{"compound": "reaction Al(acac)(CH3)2* → Al(acac)(CH3)* + CH3* on Al-terminated θ-CuAl2(001)", "system": "acac: acetylacetonate", "method": "r2SCAN+rVV10//rev-vdW-DF2", "remark": "this method puts whole depositions too far uphill", "Δ_rE for separately adsorbed species [eV]": -0.19}
{"compound": "reaction Mo(CH2CHCH2)Cp(CO)2* → Mo(CH2CHCH)Cp(CO)2* + H* on Mo(110)", "method": "RPBE//rev-vdW-DF2", "remark": "this method puts whole depositions too far uphill", "Δ_rE for separately adsorbed species [eV]": -1.17}